Within DFT (PBEsol), HfMoN₂ (P6̄m2, no. 187) is found to have a volume per atom of 11 A^3/atom.
BaTiO3 (I4/m) (+2% biaxial strain in the (001) plane) was studied in HSE06 hybrid DFT, where its computed electronic band gap equals 3.9 eV. Experiment gives BaTiO3 (P4mm) a band gap of 3.2 eV (undoped).